Computed values

* zinc-blende cadmium telluride (110) surface in F-43m, No. 216, thickness t = 4.7 Å: GGA-PBE mean nearest-neighbour (NN) spacing 2.774 Å, separation of the film's two opposite outermost atomic planes 2.829 Å, shortest interatomic distance d$_{min}$ 2.774 Å
* WGeSi (001) surface in C2/m, No. 12, thickness t = 6.1 Å: GGA-PBE mean nearest-neighbour (NN) spacing 2.617 Å, separation of the film's two opposite outermost atomic planes 4.950 Å, shortest interatomic distance d$_{min}$ 2.597 Å
* trigonal tellurium (0001) surface in P3$_1$21, No. 152, thickness t = 9.9 Å: GGA-PBE mean nearest-neighbour (NN) spacing 2.801 Å, separation of the film's two opposite outermost atomic planes 7.121 Å, shortest interatomic distance d$_{min}$ 2.714 Å
* In$_3$Al$_2$As$_5$ (11-20) surface in R3m, No. 160, thickness t = 6.3 Å: r²SCAN mean nearest-neighbour (NN) spacing 2.531 Å, separation of the film's two opposite outermost atomic planes 4.879 Å, shortest interatomic distance d$_{min}$ 2.414 Å
* Co$_4$SiGe (010) surface in P2$_1$/m, No. 11, thickness t = 3.7 Å: GGA-PBEsol mean nearest-neighbour (NN) spacing 2.375 Å, separation of the film's two opposite outermost atomic planes 2.271 Å, shortest interatomic distance d$_{min}$ 2.304 Å
* CaSb$_2$ (calcium diantimonide) in P2$_1$/m, No. 11, (010) surface plane, thickness t = 8.6 Å: GGA-PBE mean nearest-neighbour (NN) spacing 3.009 Å, separation of the film's two opposite outermost atomic planes 6.622 Å, shortest interatomic distance d$_{min}$ 2.849 Å
* α-cristobalite SiO2 in P43212, (001) surface, 15.5 Å film: DFT-LDA mean nearest-neighbour (NN) spacing 1.598 Å, separation of the film's two opposite outermost atomic planes 14.32 Å, shortest interatomic distance d$_{min}$ 1.520 Å
* SnS$_2$ (tin(IV) sulfide) in Fd-3m, No. 227, (001) surface plane, thickness t = 5.2 Å: GGA-PBEsol mean nearest-neighbour (NN) spacing 2.472 Å, separation of the film's two opposite outermost atomic planes 2.933 Å, shortest interatomic distance d$_{min}$ 2.457 Å
* antifluorite magnesium germanide (111) surface, thickness t = 18.4 Å: GGA-PBEsol mean nearest-neighbour (NN) spacing 2.735 Å, separation of the film's two opposite outermost atomic planes 16.20 Å, shortest interatomic distance d$_{min}$ 2.684 Å
* wurtzite InP in P63mc, (10-10) surface, 10.9 Å film: GGA-PBE mean nearest-neighbour (NN) spacing 2.536 Å, separation of the film's two opposite outermost atomic planes 9.044 Å, shortest interatomic distance d$_{min}$ 2.472 Å
* CoNi2Si6 in P-3m1, (11-20) surface, 7.5 Å film: GGA-PBEsol mean nearest-neighbour (NN) spacing 2.300 Å, separation of the film's two opposite outermost atomic planes 5.750 Å, shortest interatomic distance d$_{min}$ 2.269 Å
* InBNSb (11-20) surface in P3m1, No. 156, thickness t = 7.2 Å: GGA-PBEsol mean nearest-neighbour (NN) spacing 1.819 Å, separation of the film's two opposite outermost atomic planes 6.045 Å, shortest interatomic distance d$_{min}$ 1.365 Å
* Zr$_4$PtZn (100) surface in C2/m, No. 12, thickness t = 16.1 Å: DFT-LDA (remark: doubtful: the cell's symmetry or starting geometry may have kept it from a lower structure) mean nearest-neighbour (NN) spacing 2.811 Å, separation of the film's two opposite outermost atomic planes 14.02 Å, shortest interatomic distance d$_{min}$ 2.734 Å
* SnSiO$_4$ (110) surface in C222$_1$, No. 20, thickness t = 10.2 Å: r²SCAN mean nearest-neighbour (NN) spacing 1.686 Å, separation of the film's two opposite outermost atomic planes 7.828 Å, shortest interatomic distance d$_{min}$ 1.592 Å
* WSSe in Cm, No. 8, two-dimensional structure, layer count 1: PBE+D3(BJ) mean nearest-neighbour (NN) spacing 2.456 Å, thickness t measured between outermost atomic centres 3.264 Å, a-axis lattice constant 3.222 Å
* Mg$_2$Zn$_3$S$_5$ (11-20) surface in R3m, No. 160, thickness t = 3.9 Å: GGA-PBEsol mean nearest-neighbour (NN) spacing 2.274 Å, separation of the film's two opposite outermost atomic planes 2.446 Å, shortest interatomic distance d$_{min}$ 2.226 Å
* Ni3S2, (10-11) film, about 12 Å thick, with Mg for the outermost Ni: GGA-PBE mean nearest-neighbour (NN) spacing 2.261 Å, thickness t measured between outermost atomic centres 11.84 Å, nearest-neighbour separation between a substitutional atom and the host film 2.447 Å
* PdNiGeSi, thin (100)-oriented layer, slab thickness of about 8 Å, indexed in the ordered cell, Ge atoms nearest the surface replaced with Zr: GGA-PBE mean nearest-neighbour (NN) spacing 2.394 Å, thickness t measured between outermost atomic centres 7.013 Å, nearest-neighbour separation between a substitutional atom and the host film 2.653 Å
* InGaAl2Sb4 in R3m, (11-20) surface, 6.6 Å film: GGA-PBEsol mean nearest-neighbour (NN) spacing 2.680 Å, separation of the film's two opposite outermost atomic planes 5.229 Å, shortest interatomic distance d$_{min}$ 2.634 Å
* LuCoTeSe (11-20) surface in P3m1, No. 156, thickness t = 5.6 Å: DFT-LDA mean nearest-neighbour (NN) spacing 2.443 Å, separation of the film's two opposite outermost atomic planes 4.006 Å, shortest interatomic distance d$_{min}$ 2.238 Å
* Co$_3$B (tricobalt boride) in Pnma, No. 62, (001) surface plane, thickness t = 10.9 Å: GGA-PBEsol mean nearest-neighbour (NN) spacing 1.978 Å, separation of the film's two opposite outermost atomic planes 9.739 Å, shortest interatomic distance d$_{min}$ 1.910 Å
* Mo$_2$N (dimolybdenum nitride) in R-3m, No. 166, (11-20) surface plane, thickness t = 7.2 Å: GGA-PBEsol mean nearest-neighbour (NN) spacing 2.040 Å, separation of the film's two opposite outermost atomic planes 6.195 Å, shortest interatomic distance d$_{min}$ 1.941 Å
* FeGaCl$_6$ in R3, No. 146, two-dimensional structure, layer count 1: rev-vdW-DF2 (remark: doubtful: the cells may be in different spin or electronic states, so their differences needn't come from the stated change) mean nearest-neighbour (NN) spacing 2.381 Å, thickness t measured between outermost atomic centres 2.737 Å, a-axis lattice constant 6.061 Å
* L12 NiAu3 in Pm-3m, (111) surface, 9.1 Å film: GGA-PBEsol mean nearest-neighbour (NN) spacing 2.721 Å, separation of the film's two opposite outermost atomic planes 6.921 Å, shortest interatomic distance d$_{min}$ 2.676 Å
* TaNbP$_2$ (010) surface in Imm2, No. 44, thickness t = 5.0 Å: r²SCAN mean nearest-neighbour (NN) spacing 2.453 Å, separation of the film's two opposite outermost atomic planes 3.354 Å, shortest interatomic distance d$_{min}$ 2.361 Å
* GaAlP$_2$, thin (11-20)-oriented layer, thickness ≈ 8 Å, indexed as {110} in the underlying cubic cell, As substituted for the outermost P: GGA-PBEsol mean nearest-neighbour (NN) spacing 2.354 Å, thickness t measured between outermost atomic centres 6.535 Å, nearest-neighbour separation between a substitutional atom and the host film 2.397 Å
* zinc-blende indium(III) antimonide (110) surface in F-43m, No. 216, thickness t = 6.9 Å: GGA-PBEsol mean nearest-neighbour (NN) spacing 2.821 Å, separation of the film's two opposite outermost atomic planes 5.161 Å, shortest interatomic distance d$_{min}$ 2.810 Å
* Ta4WC5 in I4/m, (100) surface, 3.5 Å film: GGA-PBE mean nearest-neighbour (NN) spacing 2.080 Å, separation of the film's two opposite outermost atomic planes 2.959 Å, shortest interatomic distance d$_{min}$ 2.054 Å
* CoSi$_2$ (cobalt disilicide), thin (111)-oriented layer, approximately 12 Å thick, with Ti on the outermost Si sites: GGA-PBE mean nearest-neighbour (NN) spacing 2.314 Å, thickness t measured between outermost atomic centres 11.09 Å, nearest-neighbour separation between a substitutional atom and the host film 2.387 Å
* ZrTi$_2$C (11-20) surface in P6$_3$/mmc, No. 194, thickness t = 4.5 Å: GGA-PBEsol mean nearest-neighbour (NN) spacing 2.254 Å, separation of the film's two opposite outermost atomic planes 2.965 Å, shortest interatomic distance d$_{min}$ 2.003 Å
* GeSiO4 in P21, (100) surface, 4.4 Å film: GGA-PBE mean nearest-neighbour (NN) spacing 1.658 Å, separation of the film's two opposite outermost atomic planes 2.490 Å, shortest interatomic distance d$_{min}$ 1.621 Å
* TiVMnFe (110) surface in P4mm, No. 99, thickness t = 4.1 Å: GGA-PBEsol (remark: doubtful) mean nearest-neighbour (NN) spacing 2.286 Å, separation of the film's two opposite outermost atomic planes 2.183 Å, shortest interatomic distance d$_{min}$ 2.239 Å